Calculated properties

Crystal  Symmetry  Case  Functional  Remark  Result
Tl<sub>2</sub>SeO<sub>4</sub>  Pnma, #62  (100) surface plane  r²SCAN  perhaps lowered by a distortion  surface energy 0.13 J/m2
Ca<sub>3</sub>Ga<sub>2</sub>O<sub>6</sub>  I4/mmm, #139  -  r²SCAN  -  volume 12.2 Å³/atom
fcc Ca  -  -  r²SCAN  -  net magnetic moment 0.00 μB/atom
chalcopyrite ZnSnSb<sub>2</sub>  -  -  r²SCAN+rVV10  -  formation energy -0.08 eV/atom